Simulation summary

Crystal, Symmetry, Case, experiment, Functional, Remark, Result
Ta2FeMo2Ni, C2/m, -, -, GGA-PBEsol, -, electronic density of states near the Fermi level (within about 0.4 eV) 1.018 states/eV per atom; arithmetic mean of the Voigt and Reuss shear moduli 95.96 GPa; VRH-averaged elastic modulus E 255.6 GPa; max. Γ phonon freq. (computed cell) 343.7 1/cm; enthalpy of mixing ΔH_mix from the R-3m end members Ta₂Fe₃Ni and Ta₂Mo₃Ni 16.66 meV/atom; Voigt-Reuss-Hill Poisson ratio ν_VRH 0.332
PdCoSi, P4/nmm, -, -, GGA-PBEsol, -, electronic density of states near the Fermi level (within about 0.4 eV) 0.861 states/eV per atom
Ti4VMo3C4, R3m, -, -, BEEF-vdW, -, electronic density of states near the Fermi level (within about 0.4 eV) 0.853 states/eV per atom
In₂ScLu, P4/mmm, -, -, optB86b-vdW, -, electronic density of states near the Fermi level (within about 0.4 eV) 0.826 states/eV per atom
Al₃Ti, P-1, -, -, GGA-PBEsol, -, electronic density of states near the Fermi level (within about 0.4 eV) 0.460 states/eV per atom; max. Γ phonon freq. (computed cell) 368.6 1/cm
InNi₂Ti₃, P4/mmm, -, -, HISS, -, electronic density of states near the Fermi level (within about 0.4 eV) 0.518 states/eV per atom
TiMoV₂, Immm, -, -, LDA, -, electronic density of states near the Fermi level (within about 0.4 eV) 1.639 states/eV per atom
In₂AlPd₉, Immm, "biaxial ε∥ = +2.4%, (001) plane", -, GGA-PBEsol, -, electronic density of states near the Fermi level (within about 0.4 eV) 0.597 states/eV per atom; energy difference ΔE with respect to the unstrained lattice 8.684 meV/atom; average in-plane stress (σxx + σyy)/2 (tensile > 0) 3.483 GPa
In4SiGeS2Te4, Amm2, at 1 GPa, -, r²SCAN, doubtful: this method may have relaxed the cell to another structure than the given one, electronic density of states near the Fermi level (within about 0.4 eV) 0.386 states/eV per atom
Sc₂C, Fd-3m, -, -, rMS-RPBEl, -, electronic density of states near the Fermi level (within about 0.4 eV) 0.615 states/eV per atom
B2 ScMg, -, -, -, LDA, -, electronic density of states near the Fermi level (within about 0.4 eV) 1.153 states/eV per atom
CuNi2Sn, P4/mmm, -, -, vdW-DF-cx, -, electronic density of states near the Fermi level (within about 0.4 eV) 0.512 states/eV per atom
ordered ScZn₀.₇₅Cd₀.₂₅Sn, Imm2, -, -, r²SCAN, -, electronic density of states near the Fermi level (within about 0.4 eV) 0.404 states/eV per atom; max. Γ phonon freq. (computed cell) 220.2 1/cm
Mn₃VNb₂, P4/mmm, -, -, GAM, -, electronic density of states near the Fermi level (within about 0.4 eV) 0.574 states/eV per atom
ordered TaSe₀.₇₅S₁.₂₅, Cm, -, -, rVV10, -, electronic density of states near the Fermi level (within about 0.4 eV) 0.489 states/eV per atom; arithmetic mean of the Voigt and Reuss shear moduli 29.15 GPa; VRH-averaged elastic modulus E 71.97 GPa; Voigt-Reuss-Hill Poisson ratio ν_VRH 0.234
HfBaSbP, Cm, -, -, GGA-PBEsol, -, electronic density of states near the Fermi level (within about 0.4 eV) 0.317 states/eV per atom; arithmetic mean of the Voigt and Reuss shear moduli 31.88 GPa; VRH-averaged elastic modulus E 81.65 GPa; max. Γ phonon freq. (computed cell) 300.4 1/cm; enthalpy of mixing ΔH_mix from the R-3m end members BaHfP₂ and BaHfSb₂ 31.56 meV/atom; Voigt-Reuss-Hill Poisson ratio ν_VRH 0.281
Zr4Mo4Al3Ga, Amm2, +2.4% biaxial strain in the (001) plane, -, r²SCAN+SOC, -, electronic density of states near the Fermi level (within about 0.4 eV) 0.523 states/eV per atom; average in-plane stress (σxx + σyy)/2 (tensile > 0) 6.739 GPa
ZnNiRhCa₂, Cm, -, -, AM05, -, electronic density of states near the Fermi level (within about 0.4 eV) 0.551 states/eV per atom
CuMn₃N, P-4m2, fixed Mn₃GaN cell, "unstrained CuMn3N (tetragonal, P4/mmm): ordered moment 2.85 μB (for Mn, Mn I and II sites, approximate)", GGA-PBEsol, -, electronic density of states near the Fermi level (within about 0.4 eV) 0.879 states/eV per atom; max. Γ phonon freq. (computed cell) 704.5 1/cm; largest atomic spin magnetic moment 2.135 Bohr magnetons
Sn₃Ga₃Au₂CuZr₃, P-1, -, -, LDA, -, electronic density of states near the Fermi level (within about 0.4 eV) 0.409 states/eV per atom
B₁₂SiC, R3m, -, -, vdW-DF-C09, -, electronic density of states near the Fermi level (within about 0.4 eV) 0.208 states/eV per atom
GaZrSc₂C, P4/mmm, -, -, HSE, -, electronic density of states near the Fermi level (within about 0.4 eV) 0.316 states/eV per atom
LaZnAl, Imm2, -, -, LDA, -, electronic density of states near the Fermi level (within about 0.4 eV) 0.640 states/eV per atom
Ag₂Hf₂ScY, P-1, -, -, HSE, -, electronic density of states near the Fermi level (within about 0.4 eV) 0.616 states/eV per atom; enthalpy of mixing ΔH_mix from the Cmcm end members ScHfAg and YHfAg 10.17 meV/atom